Q: What does r2SCAN give for Sc$_{3}$O$_{4}$At [P4/mmm]?
A: The electron effective mass m* is 0.71 mₑ.

Task: estimate the r2SCAN result for C$_{10}$H$_{8}$BrN$_{3}$O$_{2}$ [P2$_{1}$/m] (remark: doubtful).
Answer: electron effective mass m* 8.76 mₑ

Q: What does PBEsol give for MgAgInTe3 [Cm]?
A: The electron effective mass m* is 0.07 mₑ.

Q: What does HISS give for higher manganese silicide Mn$_{4}$Si$_{7}$ (uniaxial [001] strain of -1.6%)?
A: The electron effective mass m* is 1.36 mₑ.